{"compound": "fluorinated monoclinic HfO₂(1̄11) at a coverage of 18.3 F nm⁻²", "system": "recoil ejection of HfF from the surface, kick along the outward normal to the group HfF as a whole, which has 4 Hf-O and 4 Hf-F bonds to the surface and whose Hf lies 2.02 Å below the highest atom, 1.31 nm² cell at 0 K, one trajectory after a recoil of 12.42 eV, the departing fragment being the kicked atoms with any ligands that hung on them, less any that have broken away", "method": "r2SCAN molecular dynamics", "remark": "may be off, as the trajectory didn't conserve energy well", "rise of the departing fragment (at 15.71 fs) [Å]": 0.54, "rise of the departing fragment (at 32.27 fs) [Å]": 1.07, "rise of the departing fragment (at 47.99 fs) [Å]": 1.54, "rise of the departing fragment (at 67.23 fs) [Å]": 2.08, "rise of the departing fragment (at 85.19 fs) [Å]": 2.52, "rise of the departing fragment (at 109.19 fs) [Å]": 3.02}
{"compound": "reconstructed amorphous InGaZnO₄ with OH, plus 3.4 HCl per nm²", "system": "recoil ejection of ZnCl from the surface, kick along the outward normal to the group ZnCl as a whole, which has 2 Zn-O bonds to the surface and whose Zn lies 1.08 Å below the highest atom, 1.16 nm² cell at 0 K, one trajectory after a recoil of 5.227 eV, the departing fragment being the kicked atoms with any ligands that hung on them, less any that have broken away", "method": "r2SCAN molecular dynamics", "remark": "may be off, as the trajectory didn't conserve energy well; a learned potential made the glass", "rise of the departing fragment (at 16.3 fs) [Å]": 0.50, "rise of the departing fragment (at 34.3 fs) [Å]": 1.01, "rise of the departing fragment (at 56.8 fs) [Å]": 1.51, "rise of the departing fragment (at 85.3 fs) [Å]": 2.01, "rise of the departing fragment (at 121.3 fs) [Å]": 2.52, "rise of the departing fragment (at 167.8 fs) [Å]": 3.00}